Calculated properties

gas-phase dissociative ionization e⁻ + IrCp(C2H4) → IrCp⁺ + C2H4 + 2 e⁻ by PBE0-D3(BJ)//ωB97X-D3(BJ) (remark: not checked against measurements) → thermochemical onset at 0 K 9.46 eV
gas-phase negative ion formation via e⁻ + SiFClI₂ → SiClI₂⁻ + F by r2SCAN-D4//ωB97X-D3(BJ) (remark: not checked against measurements) → thermochemical onset at 0 K 3.16 eV
electron-impact dissociative attachment of WO₂Cl gas forming WOCl and O⁻ by B2GP-PLYP-D3(BJ)//ωB97X-D3(BJ) (remark: not checked against measurements) → thermochemical onset at 0 K 5.93 eV
gas-phase ion-pair formation e⁻ + AlMe2(OiPr) → AlMe2⁺ + OiPr⁻ + e⁻ by ωB97M-V//ωB97X-D3(BJ) (remark: not checked against measurements) → thermochemical onset at 0 K 9.40 eV
appearance of F⁺ from gaseous LaFCl₂ under electron impact (co-products: LaCl₂ + 2 e⁻) by PBE0-D3(BJ)//ωB97X-D3(BJ) (remark: not checked against measurements) → thermochemical onset at 0 K 24.05 eV
gas-phase ion-pair dissociation e⁻ + IrH₂Cl → IrH₂⁺ + Cl⁻ + e⁻ by B2GP-PLYP-D3(BJ)//ωB97X-D3(BJ) (remark: not checked against measurements) → thermochemical onset at 0 K 8.70 eV
electron-impact dissociative attachment of MoClBr gas forming MoBr and Cl⁻ by PBE0-D3(BJ)//ωB97X-D3(BJ) (remark: not checked against measurements) → thermochemical onset at 0 K 0.34 eV
gas-phase electron-impact dissociative ionization e + SiHFBrI → SiHBrI⁺ + F + 2e by ωB97M-V//ωB97X-D3(BJ) (remark: not checked against measurements) → thermochemical onset at 0 K 13.87 eV